Calculations on a pair of neutral Cl and Ba atoms in vacuum (lowest electronic state found, relative to the separate atoms) with scalar-relativistic CCSD(T) (remark: not checked against measurements) yield an interaction potential at an internuclear distance of 0.9 Å of 259.2 eV, an interaction potential at an internuclear distance of 1 Å of 179.2 eV, an interaction potential at an internuclear distance of 1.1 Å of 124.3 eV, an interaction potential at an internuclear distance of 1.2 Å of 85.08 eV, an interaction potential at an internuclear distance of 1.3 Å of 58.07 eV and an interaction potential at an internuclear distance of 1.4 Å of 39.61 eV.
Calculations on a pair of neutral Cl and As atoms in vacuum (lowest electronic state found, relative to the separate atoms) with scalar-relativistic PBE0 (remark: not checked against measurements) yield an interaction potential at an internuclear distance of 0.2 Å of 10477.9 eV, an interaction potential at an internuclear distance of 0.25 Å of 6441.4 eV, an interaction potential at an internuclear distance of 0.3 Å of 4164.0 eV, an interaction potential at an internuclear distance of 0.35 Å of 2833.3 eV, an interaction potential at an internuclear distance of 0.4 Å of 2020.0 eV and an interaction potential at an internuclear distance of 0.45 Å of 1490.6 eV.